Formula & Case & Theory & Remark & C_Q (e²qQ/h) of ¹⁷O [MHz] \\
\hline
a-InGaZnO$_{4}$ (low density, 4.75 g/cc) & O atom (bonded to 2 In and 1 Zn at 1.90 to 2.03 Å), undefected host, quenched structure no. 2 & LAK on r²SCAN geometries & such values missed their lab check; a learned potential made the glass & 4.92 \\